Computed values

## BCl3 [P63/m], at 4 GPa
vdW-DF3-opt2 results
remark: without LO-TO splitting
highest optical phonon frequency at Γ: 913 cm-1

## La6IrO12 [R-3], +2.4% uniaxial strain along [0001], other dimensions held
r²SCAN+D3(BJ)-ATM results
total magnetic moment per atom: 0.2 μB per atom